First-principles data

formula & system & method & remark & result \\
\hline
nitrogen substituting for oxygen together with added hydrogen near the amorphous Al2O3/amorphous InGaZnO4 interface & 0.2 Å into the amorphous InGaZnO4 from interface 1 & HISS & one site in one model; a metastable level in HSE06; the passivant doesn't stay bonded at the defect; the same calculation in HSE06 missed its lab check & +1/0 CTL referenced to the VBM of amorphous InGaZnO4 1.69 eV \\
W on Ga's site with added H near the interface of amorphous SiO2 on amorphous InGaZnO4 & 0.3 Å into the amorphous InGaZnO4 from interface 1 & TASK & one site in one model; a metastable level in HSE06; the glass itself may hold the carrier; the passivant doesn't stay bonded at the defect; includes a wider rearrangement of the stack; not checked against measurements & +1/0 CTL referenced to the VBM of amorphous InGaZnO4 2.38 eV \\
carbon substituting for oxygen near the interface of amorphous HfO2 on amorphous InGaZnO4 & 3.7 Å into the amorphous InGaZnO4 from interface 2 & HISS & one site in one model; one charge is only metastable; includes a wider rearrangement of the stack; an unsure charge correction; the same calculation in HSE06 missed its lab check & +6/+5 CTL referenced to the VBM of amorphous InGaZnO4 4.99 eV \\